First-principles data

Compound & Case & Theory & Remark & NQCC C_Q for ¹⁷O [MHz] & Quadrupole asymmetry parameter η \\
\hline
low-density a-InGaZnO$_{4}$ (ρ = 5.24 g/cm³) & O atom (bonded to 1 Ga and 2 Zn; 3.07 Å from the defect) at an O vacancy (charge 0; the missing O was bonded to 1 Ga and 3 Zn; nearest metals Ga at 1.6 Å, Zn at 1.7 Å, Zn at 2.5 Å, Zn at 2.6 Å and Zn at 3.7 Å) & r2SCAN & such values missed their lab check; a learned potential made the glass & 5.39 & 0.12 \\